Computed values

With r²SCAN, we obtain for tetragonal Co1 La1 Sb2 (P4/nmm, #129) a quadrupole coupling size (Co) of 22.8 MHz and a highest NQR line (Co) of 4.49 MHz. With r2SCAN+U, we obtain for monoclinic Br5 Ce1 K1 Li1 (C2/c, #15) a quadrupole coupling size (Li) of 0.023 MHz and a highest NQR line (Li) of 0.012 MHz. Calculations on tetragonal Ir3 Ni1 Sn4 Sr2 (P-4m2, #115) with r²SCAN yield a quadrupole coupling size (Ni) of 5.38 MHz and a highest NQR line (Ni) of 2.69 MHz. Calculations on orthorhombic Cs1 F5 Mg1 Rb2 (Immm, #71) with r²SCAN yield a quadrupole coupling size (Rb) of 17.0 MHz, a highest NQR line (Rb) of 8.54 MHz, a field gradient Vzz (Mg) of 0.57 ×10²¹ V/m², a field gradient's asymmetry (Mg) of 0.45, a quadrupole coupling size (Mg) of 2.75 MHz and a highest NQR line (Mg) of 0.796 MHz. Calculations on TiTaC2 (R-3m) with r²SCAN yield a quadrupole coupling size (Ta) of 154 MHz, a highest NQR line (Ta) of 33.0 MHz, a field gradient Vzz (C) of 0.05 ×10²¹ V/m² and a field gradient's asymmetry (C) of 0.00. With r²SCAN, we obtain for orthorhombic Ag1 O1 S1 Y1 (Pcca, #54) a quadrupole coupling size (O) of 0.568 MHz, a highest NQR line (O) of 0.153 MHz, a field gradient Vzz (S) of 6.60 ×10²¹ V/m², a field gradient's asymmetry (S) of 0.76, a quadrupole coupling size (S) of 11.1 MHz and a highest NQR line (S) of 6.05 MHz. With r2SCAN+U+rVV10, we obtain for tetragonal Br1 Cr1 O3 Sr2 (P4/nmm, #129) a quadrupole coupling size (Br) of 32.7 MHz and a highest NQR line (Br) of 16.4 MHz. With r²SCAN, we obtain for NbCu (Cmcm) a quadrupole coupling size (Cu) of 7.29 MHz and a highest NQR line (Cu) of 3.65 MHz. With r2SCAN+rVV10, we obtain for monoclinic As1 Ba6 Bi2 S1 (P2$_{1}$/c, #14) a quadrupole coupling size (As) of 26.9 MHz, a highest NQR line (As) of 15.5 MHz, a field gradient Vzz (S) of -1.44 ×10²¹ V/m², a field gradient's asymmetry (S) of 0.93, a quadrupole coupling size (S) of 2.41 MHz and a highest NQR line (S) of 1.37 MHz. Calculations on orthorhombic Bi1 Ca4 N1 Te1 (Cmcm, #63) with r2SCAN+rVV10 yield a quadrupole coupling size (N) of 0.664 MHz, a highest NQR line (N) of 0.505 MHz, a field gradient Vzz (Te) of -4.16 ×10²¹ V/m² and a field gradient's asymmetry (Te) of 0.35. With r²SCAN, we obtain for VNiPd (Pmmn) a quadrupole coupling size (Ni) of 8.56 MHz, a highest NQR line (Ni) of 4.83 MHz, a field gradient Vzz (Pd) of 7.88 ×10²¹ V/m², a field gradient's asymmetry (Pd) of 0.30, a quadrupole coupling size (Pd) of 126 MHz and a highest NQR line (Pd) of 37.1 MHz. Calculations on monoclinic As1 P2 S1 Sc4 (P2/m, #10) with r²SCAN yield a quadrupole coupling size (S) of 0.979 MHz and a highest NQR line (S) of 0.500 MHz. With r²SCAN, we obtain for stillwellite-type BaBPO$_{5}$ a quadrupole coupling size (B) of 0.836 MHz, a highest NQR line (B) of 0.453 MHz, a field gradient Vzz (P) of 5.42 ×10²¹ V/m² and a field gradient's asymmetry (P) of 0.95. With r²SCAN, we obtain for monoclinic B2 Ca1 Ru2 (C2/c, #15) a quadrupole coupling size (Ru) of 101 MHz and a highest NQR line (Ru) of 28.2 MHz. Calculations on cubic Bi1 Co6 La12 (Im-3, #204) with r²SCAN yield a quadrupole coupling size (Co) of 44.7 MHz and a highest NQR line (Co) of 9.58 MHz. Calculations on D019 TiCo$_{3}$ (P6$_{3}$/mmc, #194) with r²SCAN yield a quadrupole coupling size (Co) of 9.75 MHz and a highest NQR line (Co) of 1.92 MHz. With r²SCAN, we obtain for orthorhombic Ca1 Cu1 (Pnma, #62) a quadrupole coupling size (Cu) of 16.2 MHz and a highest NQR line (Cu) of 9.27 MHz. With r²SCAN, we obtain for monoclinic Ca2 Hf1 N4 Nb1 (P2/m, #10) a quadrupole coupling size (Nb) of 16.3 MHz and a highest NQR line (Nb) of 2.56 MHz. Calculations on trigonal I1 Ir1 Na1 O6 (P312, #149) with r²SCAN yield a quadrupole coupling size (I) of 183 MHz, a highest NQR line (I) of 54.7 MHz, a field gradient Vzz (O) of -14.0 ×10²¹ V/m², a field gradient's asymmetry (O) of 0.90, a quadrupole coupling size (O) of 8.66 MHz and a highest NQR line (O) of 2.33 MHz. Calculations on Rb2CaBe2Se4 (C2/m) with r2SCAN+rVV10 yield a quadrupole coupling size (Ca) of 3.53 MHz, a highest NQR line (Ca) of 0.753 MHz, a field gradient Vzz (Be) of -0.31 ×10²¹ V/m², a field gradient's asymmetry (Be) of 0.12, a quadrupole coupling size (Be) of 0.398 MHz and a highest NQR line (Be) of 0.200 MHz. With r²SCAN, we obtain for hexagonal Cu6 Mn1 Pd1 (P-6m2, #187) a quadrupole coupling size (Pd) of 28.9 MHz and a highest NQR line (Pd) of 8.66 MHz. With r²SCAN, we obtain for orthorhombic C1 Ti1 Zr1 (Pmmn, #59) a quadrupole coupling size (Ti) of 32.1 MHz, a highest NQR line (Ti) of 6.84 MHz, a field gradient Vzz (C) of -0.34 ×10²¹ V/m² and a field gradient's asymmetry (C) of 0.77. Calculations on La2RuIr3P4 (P-4m2) with r²SCAN yield a quadrupole coupling size (Ru) of 54.1 MHz and a highest NQR line (Ru) of 16.2 MHz. Calculations on monoclinic O5 Si1 Ti1 Zn1 (Cc, #9) with r²SCAN yield a quadrupole coupling size (Ti) of 14.0 MHz, a highest NQR line (Ti) of 2.93 MHz, a field gradient Vzz (Si) of -0.96 ×10²¹ V/m² and a field gradient's asymmetry (Si) of 0.28. Calculations on LaNi2GaN (Cmcm) with r²SCAN yield a quadrupole coupling size (Ni) of 4.94 MHz, a highest NQR line (Ni) of 2.48 MHz, a field gradient Vzz (Ga) of 6.83 ×10²¹ V/m², a field gradient's asymmetry (Ga) of 0.24, a quadrupole coupling size (Ga) of 28.2 MHz and a highest NQR line (Ga) of 14.3 MHz. With r²SCAN, we obtain for Zr2VMn3 (R-3m) a quadrupole coupling size (V) of 2.96 MHz, a highest NQR line (V) of 0.634 MHz, a field gradient Vzz (Mn) of -2.72 ×10²¹ V/m², a field gradient's asymmetry (Mn) of 0.51, a quadrupole coupling size (Mn) of 21.7 MHz and a highest NQR line (Mn) of 6.23 MHz. With r²SCAN, we obtain for tetragonal B4 Pr1 Ru4 (I4$_{1}$/acd, #142) a quadrupole coupling size (B) of 0.371 MHz and a highest NQR line (B) of 0.201 MHz. Calculations on trigonal Au2 Ca1 Ga1 Zn2 (P-3m1, #164) with r²SCAN yield a quadrupole coupling size (Zn) of 18.4 MHz, a highest NQR line (Zn) of 5.53 MHz, a field gradient Vzz (Ga) of 0.30 ×10²¹ V/m², a field gradient's asymmetry (Ga) of 0.00, a quadrupole coupling size (Ga) of 1.23 MHz and a highest NQR line (Ga) of 0.615 MHz. With r²SCAN, we obtain for orthorhombic Ga2 Ge1 Li2 S6 (Fdd2, #43) a quadrupole coupling size (Ga) of 13.8 MHz, a highest NQR line (Ga) of 7.85 MHz, a field gradient Vzz (Ge) of -2.77 ×10²¹ V/m², a field gradient's asymmetry (Ge) of 0.12, a quadrupole coupling size (Ge) of 13.1 MHz and a highest NQR line (Ge) of 2.18 MHz. With r²SCAN, we obtain for rhombohedral Cu3 Ni1 Sc2 (R-3m, #166) a quadrupole coupling size (Ni) of 6.52 MHz, a highest NQR line (Ni) of 3.26 MHz, a field gradient Vzz (Cu) of -3.59 ×10²¹ V/m², a field gradient's asymmetry (Cu) of 0.02, a quadrupole coupling size (Cu) of 19.1 MHz and a highest NQR line (Cu) of 9.56 MHz. With r2SCAN+U, we obtain for orthorhombic Ba2 O6 Ta1 Ti1 (Immm, #71) a quadrupole coupling size (Ti) of 44.3 MHz, a highest NQR line (Ti) of 9.38 MHz, a field gradient Vzz (Ta) of -3.85 ×10²¹ V/m², a field gradient's asymmetry (Ta) of 0.40, a quadrupole coupling size (Ta) of 295 MHz and a highest NQR line (Ta) of 62.1 MHz. With r²SCAN, we obtain for TiCrMn2 (P4/mmm) a quadrupole coupling size (Cr) of 5.99 MHz, a highest NQR line (Cr) of 3.00 MHz, a field gradient Vzz (Mn) of 0.26 ×10²¹ V/m², a field gradient's asymmetry (Mn) of 0.00, a quadrupole coupling size (Mn) of 2.09 MHz and a highest NQR line (Mn) of 0.628 MHz.